Simulation summary

r2SCAN+rVV10 gives HfCl4 adsorbed on a full inhibitor layer of C6H6 (bound by C6H6 → C6H6*; 2.5 per nm²) on bare Ru(0001) (1.57 nm² cell) a d_min(Hf_molecule–C_inhibitor) of 2.94 Å, a z(Hf, precursor) − z(top heavy atom, undisturbed layer) of 2.9 Å and a total Bader charge of the adsorbed molecule of -0.07 e.
r2SCAN+rVV10 predicts that HfCl4 adsorbed on a full inhibitor layer of aniline (bound by aniline + OH* → C6H6N* + H2O; 4.2 per nm²) on Cu2O(100) with 5.6 bridging OH per nm² (a model of copper's native oxide) (1.43 nm² cell) (remark: the adsorbed precursor has a lower state, perhaps behind a barrier) has a d_min(Hf_molecule–C_inhibitor) of 2.94 Å, a z(Hf, precursor) − z(top heavy atom, undisturbed layer) of 1.9 Å and a total Bader charge of the adsorbed molecule of -0.06 e.
r2SCAN+rVV10 predicts that HfCl4 adsorbed on a full inhibitor layer of acetylacetone (enol) (bound by Hacac → C5H7O2* + H*; 2.6 per nm²) on bare C54-TiSi2(001) (1.57 nm² cell) (remark: the slab has a lower form) has a d_min(Hf_molecule–C_inhibitor) of 2.81 Å, a z(Hf, precursor) − z(top heavy atom, undisturbed layer) of 1.8 Å and a total Bader charge of the adsorbed molecule of -0.08 e.
r2SCAN+rVV10 predicts that HfCl4 adsorbed on a full inhibitor layer of pyrrole (bound by pyrrole → C4H4N* + ½ H2; 4.7 per nm²), less one molecule per cell, on bare W(110) (1.48 nm² cell) has a d_min(Hf_molecule–C_inhibitor) of 2.26 Å, a shortest Cl–W distance between the molecule and the surface (Cl in the molecule, W in the surface) of 2.73 Å, a z(Hf, precursor) − z(top heavy atom, undisturbed layer) of -0.4 Å and a total Bader charge of the adsorbed molecule of -0.26 e.
r2SCAN+rVV10 gives HfCl4 adsorbed on a full inhibitor layer of pyridine (bound by pyridine → C5H4N* + ½ H2; 4.6 per nm²) on bare Mo(110) (1.54 nm² cell) a d_min(Hf_molecule–C_inhibitor) of 2.75 Å, a z(Hf, precursor) − z(top heavy atom, undisturbed layer) of 1.8 Å and a total Bader charge of the adsorbed molecule of -0.12 e.